DFT results

crystal; space group; system; method; elastic strain energy [meV/atom]; average in-plane stress (tensile positive) [GPa]
NaCsGeCl6; F-43m; +1.6% biaxial strain in the (110) plane, other dimensions held; DFT (PBEsol); 0.476; 0.558
RuO2; P42/mnm; +1.2% biaxial strain in the (001) plane; GFN1-xTB (tight binding); 3.205; 3.319